DFT results

Lu5PtTe4 (space group C2/m, no. 12) was studied in r2SCAN+rVV10, where its width of the hyperbolic energy window equals 0.05 eV, its CIE 1976 a,b chroma equals 6, its perceptual lightness L* equals 63, its a* (redness/greenness) equals 5, its yellowness (b*) equals 3 and its smallest eigenvalue of the plasma frequency tensor equals 1.58 eV.

Within r²SCAN, LuNi4P2 (space group P42/mnm, no. 136) is found to have a width of the hyperbolic energy window of 0.00 eV, a CIE 1976 a,b chroma of 8, a perceptual lightness L* of 75, an a* (redness/greenness) of 3, a yellowness (b*) of 8 and a smallest eigenvalue of the plasma frequency tensor of 2.66 eV.

Within r2SCAN+rVV10, YAsS (space group Pnma, no. 62) is found to have a width of the hyperbolic energy window of 0.00 eV, a CIE 1976 a,b chroma of 11, a perceptual lightness L* of 73, an a* (redness/greenness) of 1, a yellowness (b*) of 11 and a solar absorptivity of a planar surface of 53 %.

Within r²SCAN, Au4Cd (space group I4/m, no. 87) is found to have a width of the hyperbolic energy window of 0.00 eV, a CIE 1976 a,b chroma of 25, a perceptual lightness L* of 89, an a* (redness/greenness) of 8, a yellowness (b*) of 24 and a smallest eigenvalue of the plasma frequency tensor of 8.57 eV.

Within r2SCAN+rVV10, ordered Hf1.5Ti0.5NCl2 (space group P3m1, no. 156) is found to have a width of the hyperbolic energy window of 1.20 eV, a CIE 1976 a,b chroma of 10, a perceptual lightness L* of 71, an a* (redness/greenness) of -2, a yellowness (b*) of 10 and a smallest eigenvalue of the plasma frequency tensor of 0.34 eV.

Within r2SCAN+rVV10, In3Sb2Te3 (space group R-3m, no. 166) is found to have a width of the hyperbolic energy window of 0.00 eV, a CIE 1976 a,b chroma of 2, a perceptual lightness L* of 87, an a* (redness/greenness) of 0.00, a yellowness (b*) of -2 and a smallest eigenvalue of the plasma frequency tensor of 5.05 eV.

Li2AgSn2 (space group I41/amd, no. 141) was studied in r²SCAN, where its width of the hyperbolic energy window equals 0.00 eV, its CIE 1976 a,b chroma equals 3, its perceptual lightness L* equals 88, its a* (redness/greenness) equals 0.00, its yellowness (b*) equals 3 and its smallest eigenvalue of the plasma frequency tensor equals 5.57 eV.

Within r²SCAN, BaCd3Ge2 (space group P6/mmm) is found to have a width of the hyperbolic energy window of 0.00 eV, a CIE 1976 a,b chroma of 1, a perceptual lightness L* of 82, an a* (redness/greenness) of 1, a yellowness (b*) of -1 and a smallest eigenvalue of the plasma frequency tensor of 4.57 eV.

Nb2Se (space group P4/nmm) was studied in r2SCAN+rVV10, where its width of the hyperbolic energy window equals 0.00 eV, its CIE 1976 a,b chroma equals 5, its perceptual lightness L* equals 76, its a* (redness/greenness) equals 1, its yellowness (b*) equals 5 and its smallest eigenvalue of the plasma frequency tensor equals 2.05 eV.

Within r²SCAN, CaZnAl (space group Imma) is found to have a width of the hyperbolic energy window of 0.00 eV, a CIE 1976 a,b chroma of 7, a perceptual lightness L* of 85, an a* (redness/greenness) of -3, a yellowness (b*) of 7 and a smallest eigenvalue of the plasma frequency tensor of 5.08 eV.

Within r²SCAN, SnTaS2 (space group P63/mmc, no. 194) is found to have a width of the hyperbolic energy window of 0.66 eV, a CIE 1976 a,b chroma of 11, a perceptual lightness L* of 71, an a* (redness/greenness) of 7, a yellowness (b*) of 9 and a smallest eigenvalue of the plasma frequency tensor of 2.31 eV.

Within r²SCAN, Y2MgGe2 (space group P4/mbm, no. 127) is found to have a width of the hyperbolic energy window of 0.00 eV, a perceptual lightness L* of 75, a smallest eigenvalue of the plasma frequency tensor of 2.35 eV and a −Re(ε)/Im(ε) at a wavelength of 633 nm of 0.00.